Q: What does PBEsol give for the (100) surface of La4Sn2O [I4/mmm] (12.1 Å film)?
A: The surface energy is 0.93 J/m².

Task: estimate the r2SCAN result for the (11-20) surface of Pb4SnSe4Te [R-3m] (4.3 Å film).
Answer: electron affinity 3.27 eV

Task: estimate the optB86b-vdW result for intermetallic TiNi4Cu [F-43m, No. 216].
Answer: density of states within about 0.4 eV of the Fermi level 0.742 states/eV per atom

Q: What does HISS give for the (010) surface of SrCoTeO5 [C2/c] (9.4 Å film)?
A: The electron affinity is 2.78 eV.

Q: What does LDA give for a (010)-oriented surface of Ta2W2C3Si [C2/m, No. 12] (7.7 Å slab)?
A: The density of states within about 0.2 eV of the Fermi level is 0.478 states/eV per atom.

Task: estimate the r2SCAN result for Ge3N4 [I41/amd].
Answer: lattice constant a 5.815 Å and lattice constant c 8.223 Å

Q: What does rVV10 give for Te4O9 [R-3]?
A: The formation energy is -1.06 eV per atom.

Q: What does r2SCAN give for V_Ga^{×} (9-fold site) in intermetallic Ag6InGa8 [R-3, No. 148] (30 atoms/cell)?
A: The density of states within about 0.4 eV of the Fermi level is 0.293 states/eV per atom.

Task: estimate the r2SCAN+rVV10 result for Pb substituting for Al (site 1 of 3) in Hf2CoAl8 [Cmmm] (1 in 24).
Answer: density of states within about 0.4 eV of the Fermi level 0.352 states/eV per atom

Q: What does PBEsol give for intermetallic Pd4CuIn [C2/m, No. 12]?
A: The elastic Debye temperature is 283.9 K.

Q: What does PBEsol give for a (110)-oriented surface of CaSn2S5 (calcium tin sulfide) [P-1, No. 2] (7.7 Å slab)?
A: The surface energy is 0.25 J/m².

Q: What does PBEsol give for P_S in SrCuSF [P4/nmm, No. 129] (1 out of 8)?
A: The substitution energy is 1.36 eV.

Task: estimate the HISS result for Ir14PtAl3 [Pm] (far pair).
Answer: density of states within about 0.4 eV of the Fermi level 0.558 states/eV per atom

Task: estimate the SevenNet-l3i5 (machine-learned potential) result for Y_Ca in CaZr2TeO8 [Cmmm, No. 65] (1 out of 4).
Answer: substitution energy -1.59 eV

Q: What does HSE06 give for the (100) surface of Y3Ag8 [C2/m] (9.1 Å film)?
A: The work function is 3.62 eV.

Q: What does HSE06 give for Y13PbAs7Sb7 [R3, No. 146]?
A: The density of states within about 0.4 eV of the Fermi level is 0.173 states/eV per atom.

Task: estimate the HSE06 result for a film with its surfaces parallel to the (100) planes of Co3Si (cobalt silicide) (approximately 8 Å thick).
Answer: net magnetic moment 1.24 μB per atom

Task: estimate the PET-OMat-S (machine-learned potential) result for intermetallic La2RuCo3 [P6_3/mmc, No. 194] (remark: without LO-TO splitting).
Answer: highest zone-center phonon frequency 179 cm⁻¹

Task: estimate the LDA result for a (010)-oriented surface of In4GaTe3Se2 [R3m, No. 160] (8.4 Å slab).
Answer: work function 4.73 eV

Task: estimate the r2SCAN result for Ti3InN [C2/m].
Answer: volume 15.0 Å³ per atom

Task: estimate the r2SCAN result for Si_C (site 2 of 2) in W4C3 (tungsten carbide) [I4/mmm, No. 139] (1 out of 15).
Answer: density of states within about 0.4 eV of the Fermi level 0.402 states/eV per atom

Task: estimate the LDA result for Si_C^{×} in Zr4SiC2 [P2_1/m, No. 11] (28 atoms/cell).
Answer: density of states within about 0.4 eV of the Fermi level 0.492 states/eV per atom

Task: estimate the PBEsol result for a (100)-oriented surface of Sn2HgS3 (tin mercury sulfide) [I4/mmm, No. 139] (5.9 Å slab).
Answer: density of states within about 0.2 eV of the Fermi level 0.375 states/eV per atom

Task: estimate the r2SCAN+D3(BJ) result for N substituting for O (site 1 of 3) in Sr3V2O5H2 [Immm] (10% N) (remark: not the ground state).
Answer: density of states within about 0.4 eV of the Fermi level 0.157 states/eV per atom, spin polarisation near the Fermi level 99.04 %, net spin moment of the cell 7 μB and largest spin moment on one atom 1.379 μB

Task: estimate the PBEsol result for a (110)-oriented surface of CsH2N [P2_1/m, No. 11] (9.6 Å slab).
Answer: calculated band gap 1.79 eV

Q: What does PBEsol give for intermetallic CaAg2Ga [Pnma, No. 62]?
A: The volume is 20.1 Å³ per atom.

Q: What does HSE06 give for KCO [I4/mmm]?
A: The lattice constant a is 3.957 Å, the lattice constant c is 12.82 Å, the density is 2.221 g/cm³, the mean distance to the nearest neighbour is 1.727 Å and the mean distance from K to its 9 nearest neighbours is 2.897 Å.

Q: What does r2SCAN give for Mn_Ru (next to 4 Al, 1 Pt, 5 Ru and 4 Ti) in intermetallic TiRu2Pt2Al3 [P4mm, No. 99] (1 out of 8)?
A: The density of states within about 0.4 eV of the Fermi level is 0.303 states/eV per atom.

Q: What does LDA give for B20 NiSi?
A: The density of states within about 0.4 eV of the Fermi level is 0.359 states/eV per atom.

Q: What does HSE06 give for ZrWGe [Pnma] (remark: doubtful: it includes the strain energy of another functional's geometry)?
A: The formation energy is -0.57 eV per atom.

Q: What does MS-B86bl give for V_Te^{×} (next to 2 Cd and 2 Zn) in CdZn3STe3 [Pmm2, No. 25] (32 atoms/cell)?
A: The calculated widest gap near the Fermi level is 1.489 eV and the calculated gap between filled and empty levels is 1.489 eV.

Q: What does SevenNet-0 (machine-learned potential) give for a (11-20)-oriented surface of YAuSi (yttrium gold silicide) [P-6m2, No. 187] (10.7 Å slab)?
A: The surface energy is 1.11 J/m².